| Formula | Space group | System | Functional | Remark | Result | observed |
|---|---|---|---|---|---|---|
| CaPdZnGa2 | I-4m2 | - | PET-OMat-S (machine-learned potential) | - | ΔHf -0.52 eV atom⁻¹ | - |
| Mg3HgS4 | Cmmm | - | GGA-PBEsol | without LO-TO splitting | highest-frequency Γ mode without LO–TO splitting 320 cm^-1 | - |
| CoRhFeSi | F-43m | uniaxial strain ε = +1% along [001] | DFT-LDA | - | average DOS within approximately ±0.2 eV of the Fermi level 1.512 states/eV per atom; avg. Fermi velocity vF 1.880 10⁵ m/s; spin polarization near EF -68.94 %; largest local spin magnetic moment μ_spin 2.735 Bohr magnetons | - |
| Pt₂Cs₄S₂TeSe | Cm | - | rMGGAC | doubtful | hole effective mass mh* harmonically averaged over directions 1.284 m_0 | - |
| trigonal Se | P3₁21 | [0001], [1-100] shear strain component = +1.12% | rev-vdW-DF2 | - | lowest optical-branch frequency at the BZ center (negative for an imaginary mode) 114.8 cm^-1 | - |
| AgAu₂In₂ | P-3m1 | - | HISS+SOC | - | calculated bandgap 0.00 eV | - |
| KRbSe | F-43m | - | TASK | - | calculated bandgap 4.51 eV | - |
| Al₈CdMgSr₂ | Immm | - | PBEsol+D3(BJ) | doubtful: it includes the strain energy of another functional's geometry | ΔE_mix vs. P6/mmm SrMgAl₄ and P6/mmm SrCdAl₄ 0.905 meV per atom | - |
| Heusler InPd₂Mg | - | - | r2SCAN-L | - | average DOS within approximately ±0.2 eV of the Fermi level 0.380 states/eV per atom; avg. Fermi velocity vF 9.620 10⁵ m/s | - |
| Pb₂Sn₃Si₃ | P3m1 | in the Sn₃Ge₂Si₃ lattice | PET-OMat-S (machine-learned potential) | without LO-TO splitting | highest-frequency Γ mode without LO–TO splitting 372 cm^-1 | - |
| Hf3Ti2In | Cmmm | at 6 GPa | GGA-PBEsol | - | cell volume per atom 18.8 Å³/atom | - |
| HfMoTiC₃ | P3m1 | - | HSE | - | calculated bandgap 0.00 eV | - |
| K₄H₄TeSSe₂ | Cm | - | optB88-vdW | - | cell volume per atom 25.8 Å³/atom | - |
| wurtzite CdSe | P6₃mc | - | M05-2X | - | calculated bandgap 3.84 eV | band gap 1.8 eV (hexagonal) |
| Au₅Sc | F-43m | - | SevenNet-0 (machine-learned potential) | without LO-TO splitting | highest-frequency Γ mode without LO–TO splitting 236 cm^-1 | - |
| Pb₆Sn₃Si | R3m | - | vdW-DF2 | - | average DOS within approximately ±0.2 eV of the Fermi level 0.329 states/eV per atom | - |
| Al₂Ga₃AsSb₄ | R3m | - | GGA-PBEsol | - | cell volume per atom 27.6 Å³/atom | - |
| SnAl₂CaO₆ | R3 | - | r²SCAN | without LO-TO splitting | highest-frequency Γ mode without LO–TO splitting 744 cm^-1 | - |
| LuCaNaH₆ | P-6 | at 5 GPa | mBEEF | - | calculated bandgap 3.78 eV | - |
| Cd₂SiGeP₄ | I-4 | - | GGA-PBEsol | - | B0 78 GPa | - |
| Na₂K₂SSe | P4mm | - | GGA-PBEsol | - | elastic stiffness c33 40.55 GPa; elastic stiffness c44 12.33 GPa; median of the energy distribution of optical transitions 5.509 eV; ν (Hill average) 0.267; longitudinal sound velocity vl (polycrystalline) 4.125 km/s; transverse sound velocity vt of the polycrystalline aggregate 2.327 km/s | - |
| AcMgGeBr | R-3m | at 0.5 GPa | rVV10 | without LO-TO splitting | highest-frequency Γ mode without LO–TO splitting 260 cm^-1 | - |
| ScCaAgF₆ | P3 | - | DFT-LDA | - | cell volume per atom 11.0 Å³/atom | - |
| GaIn₃SbAs₃ | Amm2 | - | PET-OMat-S (machine-learned potential) | - | ΔHf -0.21 eV atom⁻¹ | - |
| NaAg4Cl5 | I4/mmm | -0.75% uniaxial strain along [001] | r²SCAN | without LO-TO splitting | highest-frequency Γ mode without LO–TO splitting 205 cm^-1 | - |
| ZrAg₃F₇ | Cm | - | HSE | - | calculated bandgap 3.55 eV | - |
| Hg₅CdS₄Te₂ | P3m1 | - | PET-MAD-S 1.6+D3(BJ) (machine-learned potential) | - | cell volume per atom 28.4 Å³/atom | - |
| SnCd₄S₄Te | R3m | - | r²SCAN | - | calculated bandgap 0.00 eV | - |
| W₂HfTa₃ | P4/mmm | - | r2SCAN-L | - | cell volume per atom 18.0 Å³/atom | - |
| InGeCrF6 | P3 | +1.5% uniaxial strain along [11-20] | HSE | - | calculated bandgap 3.45 eV | - |
| AuKTe₂ | P4/mbm | - | GGA-PBEsol | - | Hill shear modulus 9.28 GPa; Young's modulus E in the Hill approximation 24.02 GPa; elastic stiffness c11 22.33 GPa; elastic stiffness c12 12.35 GPa; elastic stiffness c13 12.54 GPa | - |
| CaBiSbTiO6 | R3 | - | r2SCAN+D3(BJ)-ATM | - | low-frequency dielectric constant 24.1 | - |